Computed values

DFT (PBEsol) gives Te incorporated on the As sublattice in Ga6P4AsSb in Pm (substitution level 1/4) (remark: doubtful) a ΔE_sub of 1.0 eV.
r²SCAN+rVV10 predicts that Al substituting for B in Ca3BPO3 in P63/mmc (1 in 6) has a ΔE_sub of 1.7 eV.
DFT (PBEsol) predicts that Ni incorporated on the Ta sublattice in fergusonite GdTaO4 in C2/c (substitution level 1/4) has a ΔE_sub of 10.6 eV.
HSE06+D3(BJ) gives Bi incorporated on the Sn sublattice in Sn2GeS2Se4 in C2/m (substitution level 1/6) (remark: doubtful: it includes the strain energy of another functional's geometry) a ΔE_sub of 1.5 eV.
MS0 gives Mn incorporated on the vanadium sublattice (site 6 of 6) in MgV2O4 in P3m1 (substitution level 1/12) a ΔE_sub of 1.1 eV.
vdW-DF2 predicts that Cu incorporated on the Co sublattice (site 1 of 3) in IrCo5Al6 in C2/m (substitution level 1/15) (remark: doubtful: it includes the strain energy of another functional's geometry) has a ΔE_sub of 1.2 eV.
r²SCAN+D3(BJ) gives Sb substituting for W (site 3 of 3) in TaW3S4Se4 in Pm (1 in 6) a ΔE_sub of 4.7 eV.
DFT (PBEsol) gives Mg substituting for Al in β1-Cu3Al in Fm-3m (1 in 8) (remark: doubtful) a ΔE_sub of 0.6 eV.
DFT (PBEsol) predicts that Li substituting for Ga (site 1 of 5) in ZnIn4Ga5 in P1 (1 in 15) has a ΔE_sub of -0.5 eV.
DFT (r2SCAN) predicts that Se incorporated on the P sublattice (site 2 of 4) in In7AlP4As4 in Cm (substitution level 1/12) (remark: doubtful) has a ΔE_sub of 0.2 eV.
DFT (PBEsol) predicts that Cr incorporated on the vanadium sublattice in B2 VRu (substitution level 1/16) has a ΔE_sub of 0.5 eV.
DFT (r2SCAN) predicts that Sn incorporated on the Mg sublattice in MgLa2CBi in P4/mmm (substitution level 1/6) (remark: doubtful) has a ΔE_sub of 0.5 eV.
optB88-vdW gives Br substituting for Se (site 1 of 4) in TiZr2TaSe8 in C2/m (1 in 16) a ΔE_sub of -0.4 eV.
r²SCAN+SOC predicts that Pt incorporated on the Pd sublattice in TaPdCu4 in F-43m (substitution level 1/4) has a ΔE_sub of -0.6 eV.
SevenNet-l3i5 (machine-learned potential) predicts that Ge incorporated on the N sublattice in Ga4NAs2Sb in I-42m (substitution level 1/4) has a ΔE_sub of -0.6 eV.
DFT (r2SCAN) gives In incorporated on the vanadium sublattice in V4PS8 in F-43m (substitution level 1/8) (remark: doubtful: it includes the strain energy of another functional's geometry) a ΔE_sub of 1.6 eV.
DFT (r2SCAN) predicts that Se incorporated on the Ru sublattice in modified-fluorite RuO2 (substitution level 1/8) has a ΔE_sub of 3.2 eV.
rVV10 gives Mg incorporated on the Al sublattice (next to 4 P) in InAl3P3Sb in R3m (substitution level 1/12) a ΔE_sub of 0.1 eV.
DFT (PBEsol) gives As substituting for O (site 3 of 3) in ZrSi2O6 in C2/c (1 in 24) a ΔE_sub of 6.8 eV.
r²SCAN+rVV10+SOC predicts that Pb incorporated on the Sn sublattice in Li2Sn2Se3 in P-1 (substitution level 1/10) (remark: doubtful: the cells may differ in a second way, such as a distortion that only some of them made, so their differences needn't come from the stated change) has a ΔE_sub of -0.2 eV.
rev-vdW-DF2 gives In substituting for Hg (site 1 of 2) in Hg2Zn4S5Se in P3m1 (1 in 6) (remark: doubtful: it includes the strain energy of another functional's geometry) a ΔE_sub of -0.3 eV.
DFT (PBEsol) predicts that Sr incorporated on the Y sublattice in Y2Mo2O7 in Fd-3m (substitution level 1/8) has a ΔE_sub of 1.1 eV.
hybrid DFT (HSE06) gives Cu incorporated on the Ge sublattice in chalcopyrite ZnGeP2 in I-42d (substitution level 1/8) (remark: doubtful: it includes the strain energy of another functional's geometry) a ΔE_sub of 2.8 eV.
SCAN+rVV10 gives I incorporated on the Te sublattice (site 2 of 2) in La6GeTe3S2 in C2/m (substitution level 1/9) (remark: doubtful: it includes the strain energy of another functional's geometry) a ΔE_sub of 0.5 eV.